{"formula": "rhombohedral Cr2SbCl", "sg": "R-3m", "xc": "PET-OMat-S (machine-learned potential)", "lowest ω_opt(Γ) (< 0 if imaginary) [cm⁻¹]": -45.41}
{"formula": "ThTe2I2", "case": "two-dimensional crystal", "xc": "PET-OMat-S (machine-learned potential)", "lowest ω_opt(Γ) (< 0 if imaginary) [cm⁻¹]": 27.23}
{"formula": "cubic calcium difluoride", "xc": "MACE-MPA-0 (machine-learned potential)", "lowest ω_opt(Γ) (< 0 if imaginary) [cm⁻¹]": 209.6}
{"formula": "monoclinic Pb4C3Ge", "sg": "Cm", "xc": "SevenNet-0 (machine-learned potential)", "lowest ω_opt(Γ) (< 0 if imaginary) [cm⁻¹]": 15.62}
{"formula": "hexagonal SiGe", "sg": "P-6m2", "case": "(10-10) biaxial strain, ε = -1.5%", "xc": "GFN1-xTB (tight binding)", "lowest ω_opt(Γ) (< 0 if imaginary) [cm⁻¹]": 58.05}
{"formula": "hexagonal cadmium(II) telluride (CdTe)", "sg": "P6422", "xc": "Stillinger-Weber (force field)", "lowest ω_opt(Γ) (< 0 if imaginary) [cm⁻¹]": 22.38}
{"formula": "CuBe4As3", "sg": "P-6m2", "xc": "PET-OMat-S (machine-learned potential)", "lowest ω_opt(Γ) (< 0 if imaginary) [cm⁻¹]": -186.5}
{"formula": "Mn4Fe4CO", "sg": "Pmmm", "xc": "SevenNet-l3i5 (machine-learned potential)", "remark": "doubtful: it relaxed to a cell whose proportions differ from the given one's by over 8%", "lowest ω_opt(Γ) (< 0 if imaginary) [cm⁻¹]": -613.1}
{"formula": "Au3Cd", "sg": "Fm-3m", "xc": "DFT-PBEsol", "lowest ω_opt(Γ) (< 0 if imaginary) [cm⁻¹]": 83.95}
{"formula": "hexagonal Sc2CO", "sg": "P-6m2", "xc": "DFT-PBE", "lowest ω_opt(Γ) (< 0 if imaginary) [cm⁻¹]": 238.3}
{"formula": "1T-NbTe2", "sg": "P-3m1", "case": "+1.5% biaxial strain in the (0001) plane", "xc": "PBE+D3(BJ)", "lowest ω_opt(Γ) (< 0 if imaginary) [cm⁻¹]": 112.1}
{"formula": "MgAlPO5", "sg": "P21/c", "case": "+3.38% shear strain between [010] and [001]", "xc": "PET-OMat-S (machine-learned potential)", "lowest ω_opt(Γ) (< 0 if imaginary) [cm⁻¹]": 81.66}
{"formula": "tetragonal In3GaTe4", "sg": "I422", "xc": "MACE-MPA-0 (machine-learned potential)", "lowest ω_opt(Γ) (< 0 if imaginary) [cm⁻¹]": -30.50}
{"formula": "orthorhombic Hf3MoN2", "sg": "Amm2", "xc": "MACE-MPA-0 (machine-learned potential)", "lowest ω_opt(Γ) (< 0 if imaginary) [cm⁻¹]": 40.56}
{"formula": "cubic cobalt monogermanide", "xc": "rev-vdW-DF2", "lowest ω_opt(Γ) (< 0 if imaginary) [cm⁻¹]": 132.6}
{"formula": "tetragonal B2PN", "sg": "P-4m2", "case": "(001) biaxial strain, ε = -1.6%", "xc": "PET-OMat-S (machine-learned potential)", "lowest ω_opt(Γ) (< 0 if imaginary) [cm⁻¹]": 393.0}